Computed values

Within r²SCAN+rVV10, the (100) surface of Na3SbTe3 [P213] is found to have a surface energy of 0.32 J/m2.

Within DFT (r2SCAN), the (110) surface of B20 RhSi [P213] is found to have a surface energy of 1.63 J/m2.